With r²SCAN, we obtain for Sc2CuAgSe4 (Cm) (1.5 GPa) an a-axis lattice constant of 14.72 Å, a cell parameter along the b axis of 3.915 Å, a c-axis length of 6.730 Å, a calculated density of 5.522 g/cm^3, an average nearest-neighbor distance of 2.545 Å and a smallest first-neighbour distance of selenium of 2.450 Å.